Calculations on Al1 Cu2 Ga1 O2 Se2 in No. 5 with r2SCAN yield a softest optical mode frequency at q = 0 (negative if unstable) of -96.12 cm-1.
With EV93, we obtain for Ge4 S1 Se1 Te2 in No. 160 (remark: doubtful) a mean electronic dielectric constant ε$_{∞}$ of 24.70 and a polarization-averaged long-wavelength refractive index of 4.970.
With HSE06, we obtain for F5 Pd1 Rb2 in No. 123 (+2.4% biaxial strain in the (100) plane) an electronic density of states near the Fermi level (within about 0.2 eV) of 0.058 states/eV per atom, an elastic strain energy of 5.107 meV per atom and a direction-averaged in-plane stress σ$_{ip}$ (positive for tension) of 1.597 GPa.
Calculations on rock-salt magnesium telluride (at 0.5 GPa) with SCAN yield a calculated electronic band gap of 0.95 eV. When MgTe (phase not stated) at ambient pressure is measured, the band gap is 3.6 eV.
Calculations on ordered In$_{0.5}$Ga$_{0.5}$N in No. 122 (-0.5% biaxial strain in the (001) plane) with PBEsol yield an elastic strain energy of 0.406 meV per atom and a direction-averaged in-plane stress σ$_{ip}$ (positive for tension) of -0.937 GPa.
With HSE06, we obtain for LiNbO3-type magnesium titanate a CBM effective mass of 1.69 m0.
With PET-OMAD-S (machine-learned potential), we obtain for Au1 Ge1 P1 in No. 160 a polycrystalline shear modulus in the Voigt-Reuss-Hill approximation of 28.38 GPa, a modulus of elasticity (Hill average) of 75.30 GPa, an elastic constant C$_{11}$ of 91.90 GPa, an elastic constant C$_{12}$ of 27.71 GPa, an elastic constant C$_{13}$ of 50.02 GPa and an elastic constant C$_{33}$ of 328.2 GPa.
Calculations on ScPbIO6 in P312 with MS1 yield a CBM effective mass of 0.70 m0.
With N12, we obtain for NH4At in Imm2 (-2% biaxial strain in the (001) plane) an average volume per atom of 17.9 Å³/atom.
With PBEsol, we obtain for Hf1 N2 O1 Ti1 in No. 107 an E$_{f}$ of -2.17 eV/atom.
Calculations on Al1 Ir2 Y1 Zr1 in No. 119 (-1.2% uniaxial strain along [001]) with HSEsol+SOC yield an electronic density of states near the Fermi level (within about 0.2 eV) of 0.510 states/eV per atom, an elastic strain energy of 1.434 meV per atom and a σ (uniaxial, tension positive) of -1.732 GPa.
Calculations on Au2 Ba1 O4 in No. 88 (+2.4% uniaxial strain along [001]) with BEEF-vdW yield an elastic strain energy of 4.061 meV per atom and a σ (uniaxial, tension positive) of 3.473 GPa.
Calculations on LiAuH2 in R-3m (-3% uniaxial strain along [0001]) with PBEsol yield an elastic strain energy of 2.774 meV per atom and a σ (uniaxial, tension positive) of -2.933 GPa.
With MS0, we obtain for C1 Ga1 O1 Sc1 in No. 166 (remark: doubtful: it includes the strain energy of another functional's geometry) an E$_{f}$ of -1.48 eV/atom.
With r2SCAN, we obtain for Ge1 Pd2 in No. 129 an average volume per atom of 15.5 Å³/atom.
With PBEsol, we obtain for MgSc2CSn in P4/mmm an elastic constant C$_{33}$ of 183.7 GPa, an elastic constant C$_{44}$ of 79.88 GPa, an isotropically averaged Drude plasma energy of 1.963 eV, a free-carrier plasma energy in the ab plane of 1.806 eV, an ω$_{p}$ ∥ c of 2.244 eV and a ⟨ρλ⟩ (orientational average) of 65.04 10⁻¹⁶ Ω m².